First-principles data

crystal  functional  shortest N-Mo distance (adsorbate N, surface Mo) [Å]  shortest O-Mo distance (adsorbate O, surface Mo) [Å]  adsorbate N–O bond length [Å]
NO on Mo(110)  rev-vdW-DF2  1.98  2.05  1.48